First-principles data

We ran PBEsol ΔSCF on r²SCAN+rVV10 geometries on a surface Ge atom (bonded to 4 Ge; 1.6 Å below the surface's top heavy atom; one of 8 alike) of bare Ge(100), with buckled dimers (p(2×2)) (remark: a 3p hole stands in for the 3d one) and found that its germanium 3d5/2 ionisation energy referred to the vacuum level and calibrated against one measured line is 33.69 eV and its Ge 3d5/2 binding energy shift relative to the substrate peak is -0.13 eV.
When a surface Ge atom (bonded to H, Si and Ge, and to Si of the adsorbate; 0.1 Å above the adsorbate-free surface's top heavy atom) beside reacted SiCl2 (inserted into a surface Ge-Si bond) on Si0.5Ge0.5(100)-(2×1) slab whose dimer atoms each carry one H (areal coverage of 0.82 per square nanometer) is calculated with r²SCAN ΔSCF on r²SCAN+rVV10 geometries (remark: its lab check passed, but had no case like this; one random arrangement of the alloy; a 3p hole stands in for the 3d one; other products may be lower), the E_B(Ge 3d5/2) (adsorbate-free surface E_vac = 0, calibrated to one experimental line) is 33.93 eV, the Ge 3d5/2 binding energy shift relative to the substrate peak is 0.29 eV, the initial-state contribution to the Ge 3d5/2 core-level shift relative to the substrate peak is 0.02 eV and the final-state contribution to the Ge 3d5/2 core-level shift relative to the substrate peak is 0.27 eV.